Mo(C6H6)(CO)* → Mo(C6H6)* + CO* on Mo(110) / RPBE//rev-vdW-DF2 (remark: this method puts whole depositions too far uphill; close to its periodic image, so may depend on the cell's size) / reaction energy (each species adsorbed separately) 0.47 eV
bare Ru(0001), tricarbonyl(1,3-cyclohexadiene)ruthenium adsorbed on a full inhibitor layer of butanethiol (bound by BuSH → C4H9S* + ½ H2; 5.7 per nm²), 1.57 nm² cell / r2SCAN+rVV10 / shortest distance from the molecule's C to an inhibitor's H 2.61 Å / height of the precursor's Ru above the undisturbed layer's top heavy atom 3.2 Å / net Bader charge of the adsorbed molecule 0.00 e
Ti–Y pair (neutral atoms, isolated), lowest state found, referenced to the free atoms / scalar-relativistic LDA (remark: not checked against measurements) / interaction energy (0.25 Å apart) 9022.4 eV / interaction energy (0.3 Å apart) 5954.3 eV / interaction energy (0.35 Å apart) 4090.0 eV / interaction energy (0.4 Å apart) 2806.6 eV / interaction energy (0.45 Å apart) 1996.1 eV / interaction energy (0.5 Å apart) 1467.7 eV
Ge(100)-(2×1):H,OH (one of each per dimer, OH at the same end of every dimer in a row), band of the Hf-Cl stretch of Cl bonded to Hf (the higher in wavenumber of 2 such; one mode per cell) at the reacting site after the step O-H* + HfCl4 → O-HfCl3* + HCl, 1.3 nm² per periodic cell / r2SCAN+rVV10 (remark: the product may have lower forms) / mean length of the stretching bonds 2.329 Å / Cartesian force constant between the bond's two atoms (along the bond) 14.6 eV/Å² / share of the named motion in the band 78 %
Mg–Hf pair (neutral atoms, isolated), head-on impact, CM-frame energies, lowest electronic state obtained / scalar-relativistic CCSD(T) (remark: not checked against measurements; lacks spin-orbit coupling, which matters here; less sure, as one determinant describes the pair poorly) / distance of closest approach (at 1 eV) 2.317 Å
4H-SiC in P63mc, interstitial Fe, 4H polytype, neutral, 2 unpaired electrons, averaged over directions / HSE06 (partly with r2SCAN force constants) + T-matrix and Boltzmann transport (remark: the same calculation in r2SCAN missed its lab check; leaves out scattering by the defect's spin or reorientation; rough, as it's largely extrapolated to long waves; from a small supercell, whose images affect the defect strongly) / lattice thermal conductivity at 300 K (1e21 defects/cm³) 56.2 W/(m K)
amorphous InGaZnO4 (cooled at 270 K/ps), Zn atom (bonded to 5 O at 1.89 to 2.20 Å), defect-free, quenched sample 7 / r²SCAN (remark: such values missed their lab check; a learned potential made the glass) / quadrupole coupling C_Q of ⁶⁷Zn -6.5 MHz / field-gradient asymmetry η 0.48
clean α-Al2O3(0001) surface, ordered monolayer of the thiol C12H26S (R-SH → RS* + H*, R = dodecyl, H* on a surface anion) / r2SCAN+rVV10 on rev-vdW-DF2 geometries (remark: this kind of calculation missed its lab check) / packing density with the lowest energy per molecule (out of 2.56, 3.41 and 5.11) 3.41 molecules/nm²